Calculated properties

EAM (force field) predicts that a (110) slab of CoPt8 (No. 139) (11.7-Å-thick slab) has a γ_surf of 2.28 J m⁻².
PBEsol gives a (100) slab of Sr2CoOsO6 (No. 87) (8.2-Å-thick slab) (remark: doubtful) a γ_surf of 1.16 J m⁻².
r2SCAN predicts that a (110) slab of Mg4Sc5Al (No. 123) (7.4-Å-thick slab) has a γ_surf of 1.23 J m⁻².
SOGGA predicts that a (010) slab of Fe5PtPdNi3 (No. 38) (3.6-Å-thick slab) (remark: doubtful: it includes the strain energy of another functional's geometry) has a γ_surf of 2.63 J m⁻².
HISS predicts that a (110) slab of EuHg (No. 221) (5.4-Å-thick slab) (remark: doubtful: it includes the strain energy of another functional's geometry) has a γ_surf of 0.55 J m⁻².
PBEsol predicts that the (010) surface of InAl3P3As (Cm) (9.9 Å film) has a γ_surf of 0.86 J m⁻².
PBEsol gives the (100) surface of Zr2N2O (I4/mmm) (10.0 Å film) a γ_surf of 1.12 J m⁻².
HSE06 gives the (100) surface of Sr5S4Se (C2/m) (18.4 Å film) a γ_surf of 1.15 J m⁻².